HfO2 in Pca21, W on Hf's site, charge +1, spin 1/2, about C1 symmetry, nucleus: Hf with 7 O at 2.03 to 2.26 Å, 3.47 Å from the atom with the most spin / PBEsol on HSE06 geometries (remark: the electron may be partly the host's own) / net spin on the atom (in its Voronoi cell): 0.004 electrons